Computed values

BaNiNpS3 (#63) | DFT-r2SCAN | n(Ba 5p) per atom summed over filled states: 6.0 | centroid of the occupied Ba 5p PDOS (E_VBM = 0): -13.61 eV | n(Ni 3d) per atom summed over filled states: 8.9 | centroid of the occupied Ni 3d PDOS (E_VBM = 0): -1.29 eV | n(Np 6d) per atom summed over filled states: 2.5 | n(Np 5f) per atom summed over filled states: 4.1
Y6RhCu5 (#65) | DFT-r2SCAN | imaginary part of the interband dielectric function at 0.5 eV: 73 | imaginary part of the interband dielectric function at 0.75 eV: 34 | imaginary part of the interband dielectric function at 1 eV: 22 | imaginary part of the interband dielectric function at 1.25 eV: 14 | imaginary part of the interband dielectric function at 1.5 eV: 9.9 | imaginary part of the interband dielectric function at 2 eV: 6.7